Simulation summary

- potassium ruthenium oxide (KRuO3) [R-3m, #166], (10-11) face, film thickness 4.5 Å: HSE06 calculated band gap 0.00 eV
- Ba6Mg2In [Fmmm], (100) surface, 12.1 Å film: HSEsol calculated band gap 0.00 eV